{"formula": "bare ruthenium(0001)", "case": "reaction Ru(EtCp)2 → C14H17Ru* + H* (by C-H scission; Ru(EtCp)2 = bis(ethylcyclopentadienyl)ruthenium) at a full inhibitor layer of N,N-dimethylaniline (bound by PhNMe2 → C8H10N* + ½ H2; 1.9 per nm²), less one molecule per cell,, supercell area of 1.57 nm²", "xc": "r2SCAN+rVV10", "remark": "not checked against measurements; from a constrained structure, not a true saddle", "TS energy relative to separated reactants [eV]": -1.17, "change in transition-state energy on inhibition, inhibited minus uninhibited, most favourable site on each surface [eV]": 1.12}
{"formula": "gas-phase dissociative ionization e⁻ + MoO2Me → Mo(O)Me⁺ + O + 2 e⁻", "xc": "ωB97M-V//ωB97X-D3(BJ)", "remark": "not checked against measurements", "thermodynamic threshold energy at 0 K [eV]": 13.88}
{"formula": "amorphous indium-zinc oxide (1:3 In:Zn)", "case": "O atom (bonded to 2 In and 2 Zn at 1.92 to 2.17 Å), undefected host, quenched structure no. 2", "xc": "LAK on r2SCAN geometries", "remark": "such values missed their lab check; a learned potential made the glass", "nuclear quadrupole coupling constant C_Q of ¹⁷O [MHz]": -1.95}
{"formula": "polar orthorhombic Hf0.5Zr0.5O2 (space group Pca2_1) with 12.5% of the cations replaced by Sc and 12.5% by Ta", "case": "zero stress, single Hf12Zr12Sc4Ta4O64 SQS, single domain, axis 1 ∥ long axis, axis 3 ∥ P (fluorite reference)", "xc": "DFT (PBEsol)", "remark": "not checked against measurements", "elastic tensor component C44 [GPa]": 84, "elastic tensor component C55 [GPa]": 85, "elastic tensor component C66 [GPa]": 124}